DFT results

CdCN2 (cadmium cyanamide) (space group R-3m), Ge on the N site (Ge(N)), x_Ge = 6.25%
functional: r²SCAN+rVV10
total magnetic moment per cell: 0.976 μ_B
highest spin magnetic moment among all atomic sites: 0.085 μ_B

Al3ZnAg4Ca2 (space group P-4m2), Li on the Ag site (Li(Ag)) (site 3 of 3), 1 in every 16 substituted
functional: HSE12s
remark: doubtful: the cells may differ in a second way, such as a distortion that only some of them made, so their differences needn't come from the stated change
D(E) averaged from about 0.4 eV below to about 0.4 eV above E_F: 0.425 states/eV per atom